Computed values

## corundum (Al2O3), calcium replacing aluminum complexed with an interstitial hydrogen atom, charge +2, spin 1, about C1 symmetry, nucleus: O with 3 Al at 1.87 to 1.97 Å, 1 O at 2.14 Å and 1 Ca at 2.16 Å, 5.79 Å from the atom with the most spin
HSE06 results
isotropic hyperfine parameter a for ¹⁷O: -33.1 MHz
anisotropic part b of the ¹⁷O hyperfine interaction (A∥ = a_iso + 2b): -37.7 MHz
e²qQ/h for ¹⁷O: -7.20 MHz
η_Q: 0.26
net spin within the atom's Voronoi cell: 0.454 electrons
l = 0 projected spin population in the atom's PAW sphere: 0.011 electrons

## monoclinic HfO2 (P21/c, monoclinic), palladium replacing hafnium, charge +1, spin 1/2, about C1 symmetry, nucleus: O with 1 Pd at 1.97 Å and 3 Hf at 2.16 to 2.30 Å, 3.97 Å from the atom with the most spin
r2SCAN on HSE06 geometries results
remark: in a test radical the isotropic part was over 25% off the all-electron value
isotropic hyperfine parameter a for ¹⁷O: 2.86 MHz
anisotropic part b of the ¹⁷O hyperfine interaction (A∥ = a_iso + 2b): 3.16 MHz